Simulation summary

With r²SCAN+rVV10, we obtain for single Sc atom on free-standing ML 1T-PtSe2 with a top-bottom Se vacancy pair at the shortest possible separation (remark: not checked against measurements; may not be converged; leaving the opening costs more; a lower state that displaces an atom of the sheet isn't counted) an energy barrier for passing through the monolayer from its lowest-energy site of 0.53 eV.